{"compound": "Ge3H", "system": "two-dimensional crystal, Br substituted for the outermost H atoms", "method": "revPBE", "electron affinity [eV]": 5.18}
{"compound": "Bi3SbTe6", "space_group": "Cm", "system": "sheet, 2 layers", "method": "PBE+D3(BJ)", "remark": "doubtful", "electron affinity [eV]": 4.42}
{"compound": "O5Ta2(110) surface", "space_group": "Cmmm", "system": "11.1 Å thin film", "method": "DFT-LDA", "electron affinity [eV]": 4.50, "expt.": "O5Ta2 (phase not stated): electron affinity 3.2 eV"}
{"compound": "Hf2N2S(11-20) surface", "space_group": "P6_3/mmc", "system": "7.2 Å thin film", "method": "DFT (PBE)", "electron affinity [eV]": 4.42}
{"compound": "SnGe2", "space_group": "C2/m", "system": "(100) surface, 6.3 Å film, hydrogen-capped", "method": "PBE+D3(BJ)", "electron affinity [eV]": 3.88}
{"compound": "Ga2Al3As5", "space_group": "Imm2", "system": "(100) surface, 8.1 Å film", "method": "TPSS", "remark": "doubtful: the k-points may have missed a band edge, or a crossing of bands", "electron affinity [eV]": 4.02}
{"compound": "C2GeSi3(110) surface", "space_group": "C222_1", "system": "4.5 Å thin film", "method": "PW91", "electron affinity [eV]": 4.21}
{"compound": "AlAs", "system": "(10-10) surface slab, about 14 Å thick, with phosphorus in place of the outermost arsenic", "method": "PBE+D3(BJ)", "electron affinity [eV]": 3.88}
{"compound": "Cd3SSeTe(010) surface", "space_group": "Imm2", "system": "6.6 Å thin film", "method": "HSE06@PBE", "electron affinity [eV]": 3.95}
{"compound": "N5Sc3Y2", "system": "(100) surface slab, approx. thickness: 10 Å, orientation: {211} (parent cubic basis), substitution: Lu for outermost Y", "method": "DFT (PBEsol)", "electron affinity [eV]": 3.16}
{"compound": "BInP2(11-20) surface", "space_group": "R3m", "system": "7.3 Å thin film", "method": "DFT (PBEsol)", "electron affinity [eV]": 4.47}
{"compound": "pyrite-type GeO2(001) surface", "system": "4.8 Å thin film", "method": "HSE06@PBE", "electron affinity [eV]": 6.26}
{"compound": "BiIO2Sr(100) surface", "space_group": "Cmcm", "system": "5.9 Å thin film", "method": "r2SCAN meta-GGA", "electron affinity [eV]": 3.42}
{"compound": "Cs2F6Ge(110) surface", "space_group": "Fm-3m", "system": "13.0 Å thin film", "method": "DFT (PBE)", "electron affinity [eV]": 2.20}
{"compound": "wolframite-type NbO4Sc(001) surface", "space_group": "P2/c", "system": "7.6 Å thin film", "method": "DFT (PBE)", "electron affinity [eV]": 3.70}
{"compound": "CaF2(001) surface", "space_group": "Pnma", "system": "7.0 Å thin film", "method": "DFT-LDA", "electron affinity [eV]": 1.61}
{"compound": "S3SeW2", "space_group": "P2_1/m", "system": "two-dimensional crystal, 2-layer stack", "method": "DFT-LDA", "electron affinity [eV]": 4.36}
{"compound": "Al4As5Ga(100) surface", "space_group": "Imm2", "system": "6.0 Å thin film", "method": "PBE+D3", "remark": "doubtful: the cell isn't fully relaxed", "electron affinity [eV]": 4.80}
{"compound": "InN", "system": "(10-10) surface slab, thickness: approx. 12 Å", "method": "HSE06@PBE", "electron affinity [eV]": 5.13}
{"compound": "STe2Zn3(100) surface", "space_group": "I-4m2", "system": "4.2 Å thin film", "method": "DFT (PBE)", "electron affinity [eV]": 3.46}
{"compound": "MgTiO3", "system": "(0001) film, about 9 Å thick", "method": "DFT-LDA", "electron affinity [eV]": 2.73}
{"compound": "In5GaTe2Se4", "space_group": "Cm", "system": "sheet, 2 layers", "method": "HSE06@PBE", "remark": "doubtful", "electron affinity [eV]": 4.49}
{"compound": "CsCl-type CsH(110) surface", "space_group": "Pm-3m", "system": "10.9 Å thin film", "method": "PBE+D3(BJ)", "electron affinity [eV]": 0.58}
{"compound": "beta-GaAlO3", "space_group": "C2/m", "system": "(100) surface, 17.7 Å film", "method": "DFT (PBE)", "electron affinity [eV]": 3.84}
{"compound": "CaF4Mg(010) surface", "space_group": "Cmmm", "system": "10.7 Å thin film", "method": "HSE06@PBE", "electron affinity [eV]": 2.04}
{"compound": "MgSiO3", "space_group": "C2/m", "system": "(001) surface, 11.1 Å film", "method": "DFT (PBE)", "electron affinity [eV]": 3.48}
{"compound": "BN", "system": "two-dimensional crystal", "method": "DFT-LDA", "electron affinity [eV]": 1.48}
{"compound": "β-N4Si3(0001) surface", "system": "4.4 Å thin film", "method": "DFT (PBEsol)", "electron affinity [eV]": 4.64, "expt.": "N4Si3 (amorphous): electron affinity 2.1 eV"}
{"compound": "SbScSnTe4", "system": "two-dimensional crystal", "method": "DFT (PBE)", "electron affinity [eV]": 4.17}
{"compound": "S2Se4Sn3", "space_group": "C2/m", "system": "two-dimensional crystal, 1L nanosheet", "method": "PBE+D3(BJ)", "electron affinity [eV]": 5.17}
{"compound": "WS2", "system": "sheet", "method": "WC", "electron affinity [eV]": 3.80}
{"compound": "GeBi2Te4", "space_group": "R3m", "system": "sheet, 2 layers", "method": "r²SCAN+rVV10", "remark": "doubtful", "electron affinity [eV]": 4.22}